Sc₆Sb₂P (space group P-62m, no. 189) was studied in r2SCAN meta-GGA, where its EFG tensor eigenvalue V_zz for Sb equals -1.04 ×10²¹ V/m², its EFG asymmetry parameter η at the Sb site equals 0.28, its magnitude of e²qQ/h at the Sb site equals 13.7 MHz, its frequency of the uppermost Sb NQR line equals 4.04 MHz, its EFG tensor eigenvalue V_zz for P equals -3.01 ×10²¹ V/m² and its EFG asymmetry parameter η at the P site equals 0.05.
Within r2SCAN meta-GGA, Sn₈Ba₂Sb (space group P-1, no. 2) is found to have an EFG tensor eigenvalue V_zz for Ba of 3.08 ×10²¹ V/m², an EFG asymmetry parameter η at the Ba site of 0.08, a magnitude of e²qQ/h at the Ba site of 17.6 MHz, a frequency of the uppermost Ba NQR line of 8.80 MHz, an EFG tensor eigenvalue V_zz for Sb of -27.1 ×10²¹ V/m² and an EFG asymmetry parameter η at the Sb site of 0.29.
Within r2SCAN meta-GGA, GaAu₂Na₆ (space group R-3m, no. 166) is found to have an EFG tensor eigenvalue V_zz for Ga of -5.65 ×10²¹ V/m², an EFG asymmetry parameter η at the Ga site of 0.00, a magnitude of e²qQ/h at the Ga site of 23.4 MHz and a frequency of the uppermost Ga NQR line of 11.7 MHz.
K2HgBr4 (space group Pbam) was studied in r2SCAN+rVV10, where its EFG tensor eigenvalue V_zz for K equals 0.77 ×10²¹ V/m², its EFG asymmetry parameter η at the K site equals 0.96, its magnitude of e²qQ/h at the K site equals 1.12 MHz and its frequency of the uppermost K NQR line equals 0.642 MHz.
Within r2SCAN meta-GGA, BaCuZn (space group P63/mmc) is found to have an EFG tensor eigenvalue V_zz for Ba of -6.68 ×10²¹ V/m², an EFG asymmetry parameter η at the Ba site of 0.00, a magnitude of e²qQ/h at the Ba site of 38.1 MHz, a frequency of the uppermost Ba NQR line of 19.1 MHz, an EFG tensor eigenvalue V_zz for Cu of 4.15 ×10²¹ V/m² and an EFG asymmetry parameter η at the Cu site of 0.00.
Within r2SCAN+U, CoGdSrO₄ (space group I4mm, no. 107) is found to have an EFG tensor eigenvalue V_zz for Sr of -3.29 ×10²¹ V/m², an EFG asymmetry parameter η at the Sr site of 0.01, a magnitude of e²qQ/h at the Sr site of 24.3 MHz, a frequency of the uppermost Sr NQR line of 4.05 MHz, an EFG tensor eigenvalue V_zz for Gd of -13.8 ×10²¹ V/m² and an EFG asymmetry parameter η at the Gd site of 0.01.
Ir₃Rh₂La₂B₄ (space group Fmmm, no. 69) was studied in r2SCAN meta-GGA, where its EFG tensor eigenvalue V_zz for La equals -19.9 ×10²¹ V/m², its EFG asymmetry parameter η at the La site equals 0.85, its magnitude of e²qQ/h at the La site equals 99.0 MHz, its frequency of the uppermost La NQR line equals 19.6 MHz, its EFG tensor eigenvalue V_zz for Rh equals 5.63 ×10²¹ V/m² and its EFG asymmetry parameter η at the Rh site equals 0.10.
NiSr₂SbO₆ (space group I4/m, no. 87) was studied in r2SCAN+U, where its EFG tensor eigenvalue V_zz for Sr equals -3.57 ×10²¹ V/m², its EFG asymmetry parameter η at the Sr site equals 0.00, its magnitude of e²qQ/h at the Sr site equals 26.3 MHz, its frequency of the uppermost Sr NQR line equals 4.39 MHz, its EFG tensor eigenvalue V_zz for Ni equals -1.50 ×10²¹ V/m² and its EFG asymmetry parameter η at the Ni site equals 0.00.